Computed values

dimerized Si(100) (2×1) precovered with one H per dimer atom and loaded with an additional 2.5 HF per nm², recoil ejection of H from the surface, PKA: H with 1 H–Si bond to the surface, depth from topmost atom: 0.31 Å, E_PKA = 3.707 eV, direction: outward normal, cell: 1.18 nm², temperature: 0 K, one trajectory by r2SCAN molecular dynamics → local magnetic moment in the atomic spheres of the H at 2.14 fs 0.00 μ_B, local magnetic moment in the atomic spheres of the H at 4.96 fs 0.00 μ_B, local magnetic moment in the atomic spheres of the H at 9.24 fs 0.32 μ_B, local magnetic moment in the atomic spheres of the H at 15.34 fs 0.36 μ_B